Formula & Space group & Case & Theory & Remark & Result & experiment \\
\hline
Mn$_{3}$GeC & Pm$\bar{3}$m, no. 221 & (100) slab & r²SCAN & - & surface energy γ 1.30 J/m^2 & - \\
SiTe$_{2}$ (silicon ditelluride) & I$\bar{4}$3m, no. 217 & - & the study of doping limits (r2SCAN, against HSE06's band edges) & - & p-type dopability limit above the valence band edge -0.07 eV; upper limit of the Fermi level under n-type doping, measured down from the CBM 0.27 eV; higher of the two doping limits, each measured into the gap from its band edge 0.27 eV & - \\
Tl$_{8}$TiO$_{6}$ (thallium titanium oxide) & R$\bar{3}$, no. 148 & - & r²SCAN & - & optical dielectric constant calculated with r2SCAN 8.52 & - \\
In18WN20 & Pmn21 & - & r²SCAN & - & net spin moment 0.00 μ_B/atom & - \\
CaTa$_{2}$O$_{7}$H$_{2}$ & Amm2, no. 38 & - & r2SCAN+rVV10 & - & density ρ 5.85 g/cm³; E$_{compound}$ − E$_{competing}$ phases 81 meV atom⁻¹; cohesive energy per atom 6.31 eV atom⁻¹ & - \\
SrRh$_{2}$P$_{4}$ (strontium rhodium phosphide) & I4/mmm, no. 139 & (312) slab & r²SCAN & - & work function 3.92 eV & - \\
ErBeAl intermetallic & P6$_{3}$mc, no. 186 & - & r²SCAN & - & E$_{f}$ -0.31 eV atom⁻¹ & - \\
MgV$_{2}$O$_{4}$ (magnesium vanadium oxide) & I4$_{1}$/amd, no. 141 & (110) slab & r²SCAN & may be polar & surface energy γ 1.62 J/m^2 & - \\
CoSi4 & P4/mmm & - & r²SCAN & - & density ρ 4.07 g/cm³; E$_{compound}$ − E$_{competing}$ phases 155 meV atom⁻¹; cohesive energy per atom 4.77 eV atom⁻¹; DOS at E$_{F}$ 0.20 per eV per atom & - \\
AgTa$_{7}$S$_{14}$ (silver tantalum sulfide) & P6$_{3}$/m, no. 176 & - & r²SCAN & - & density ρ 6.70 g/cm³; E$_{compound}$ − E$_{competing}$ phases 3 meV atom⁻¹; cohesive energy per atom 5.69 eV atom⁻¹; DOS at E$_{F}$ 0.29 per eV per atom & - \\
Mg$_{2}$CdZn$_{2}$S$_{5}$ (magnesium cadmium zinc sulfide) & Pmm2, no. 25 & - & r²SCAN & - & E$_{f}$ -1.20 eV atom⁻¹ & - \\
Ta7B2C6 & P63/mmc & - & r²SCAN & - & modulus of rigidity 220 GPa; E 542 GPa & - \\
NdCuBi2 & P4/nmm & - & r2SCAN+rVV10 & 4f moments left out & net spin moment 0.00 μ_B/atom & - \\
Cs2Sc6GeTe8 & P-31m & - & r2SCAN+rVV10 & - & bulk elastic modulus 35 GPa & - \\
KCaF$_{3}$ (potassium calcium fluoride) & Pnma, no. 62 & - & r²SCAN & - & cell volume per atom 16.5 Å^3/atom & - \\
Sc3Ni6Si2 & Im-3m & (100) surface, no spin & r²SCAN & - & surface energy γ 2.05 J/m^2 & - \\
Ti2TaW2C5 & R-3m & dilute V solute & r²SCAN & - & ΔH$_{sol}$(V on Ta site) -2.28 eV; Ta-site substitutional solution enthalpy of V at solute saturation -1.07 eV; volume change per V atom substituting for Ta -3.0 Å3 & - \\
ZnSnP2 & Pna21 & - & r2SCAN+rVV10 & - & calculated VBM–CBM gap 1.22 eV & ZnSnP2 (I-42d): band gap = 1.45 eV (298 K) \\
NaSr2La5Zn16Al8 & P4/mmm & - & r2SCAN+rVV10 & - & calculated VBM–CBM gap 0.00 eV & - \\
CuHf$_{2}$N$_{3}$ (copper hafnium nitride) & R$\bar{3}$m, no. 166 & (0001) slab & r²SCAN & - & surface energy γ 1.41 J/m^2 & - \\
RbNa$_{3}$O$_{2}$ (rubidium sodium oxide) & R$\bar{3}$m, no. 166 & - & HSE06 & - & calculated VBM–CBM gap 2.32 eV & - \\
AgCuIn$_{2}$Te$_{2}$Se$_{2}$ & C2 & - & r2SCAN+rVV10 & - & modulus of rigidity 17 GPa; E 46 GPa & - \\
TaNbC$_{2}$ (tantalum niobium carbide) & I4$_{1}$/amd, no. 141 & hydrogen interstitial & r²SCAN & - & binding energy (BE) of one additional H atom -1.89 eV; volume change on inserting one H atom 3.5 Å3; total magnetic moment of the cell with one extra H atom relative to the pristine cell 0.00 μB & - \\
InSr$_{2}$O$_{3}$Cl & P4/nmm, no. 129 & - & r2SCAN+rVV10 & - & calculated minimum direct energy gap 3.69 eV & - \\
AlZn$_{8}$Mg$_{7}$OF$_{31}$ & Cmm2, no. 35 & - & r2SCAN+rVV10 & - & cell volume per atom 11.0 Å^3/atom & - \\
Ti$_{3}$MoN$_{4}$ (titanium molybdenum nitride) & I$\bar{4}$3m, no. 217 & - & r²SCAN & - & cell volume per atom 9.7 Å^3/atom & - \\
HfAuIn & F-43m & carriers: electrons & HSE06 & - & HSE06 electron effective mass along the lightest direction 0.37 m_0; m$_{e}$* (HSE06, heaviest direction) 0.37 m_0; assured m*$_{DOS}$,e (HSE06) 0.95 m_0; electron complexity factor (HSE06) 4.2; assured HSE06 conduction-band complexity factor 4.2; smallest HSE06-calculated vertical energy difference between the electron band and the next band near the CB edge 1.56 eV & - \\
RhCu$_{2}$SiSe$_{4}$ & I$\bar{4}$2m, no. 121 & (101) slab & RPBE & - & DFT (RPBE) adsorption energy for H* -0.22 eV & - \\
ScInSe2 & P63/mmc & - & r2SCAN+rVV10 & - & density ρ 5.30 g/cm³; E$_{compound}$ − E$_{competing}$ phases 32 meV atom⁻¹; cohesive energy per atom 4.43 eV atom⁻¹ & - \\
Ga$_{4}$Zr$_{10}$Sc$_{2}$C$_{7}$Br & R3m, no. 160 & - & r²SCAN & - & E$_{f}$ -0.91 eV atom⁻¹ & - \\
WScBaKO$_{6}$ & F$\bar{4}$3m, no. 216 & - & r²SCAN & - & E$_{f}$ -3.01 eV atom⁻¹ & - \\
Cu$_{24}$AsSe$_{11}$ & P1, no. 1 & (001) slab, slab: large & RPBE & relaxed again to a volume 9% larger than its try's & DFT (RPBE) adsorption energy for H* 0.71 eV; *CO adsorption energy ΔE from RPBE -0.35 eV; RPBE adsorption energy of H relative to that of CO 1.06 eV & - \\